Computed values

## the reaction MoO2I2* → MoO2I* + I* on Mo(110)
rev-vdW-DF2 results
remark: it probably has a faster way to split
Mo–I distance in the transition state, breaking bond: 3.85 angstrom
imaginary frequency of the transition state (magnitude, rigid slab): 38 cm^-1
Bader charge on the adsorbate in the transition state (net): -2.40 e
E_ZPE(TS) − E_ZPE(IS): -0.02 eV

## the reaction MoOI2* → MoOI* + I* on Si-terminated hexagonal MoSi2(10-11)
rev-vdW-DF2 results
remark: the barrier may be too low, as DFT didn't follow the whole path
Mo–I distance in the transition state, breaking bond: 3.55 angstrom
imaginary frequency of the transition state (magnitude, rigid slab): 17 cm^-1
Bader charge on the adsorbate in the transition state (net): -1.46 e
E_ZPE(TS) − E_ZPE(IS): 0.00 eV

## MoOI(ads) → MoO(ads) + I(ads) on Si-terminated Mo3Si(110)
rev-vdW-DF2 results
Mo–I distance in the transition state, breaking bond: 4.12 angstrom
imaginary frequency of the transition state (magnitude, rigid slab): 24 cm^-1
Bader charge on the adsorbate in the transition state (net): -1.04 e
E_ZPE(TS) − E_ZPE(IS): 0.00 eV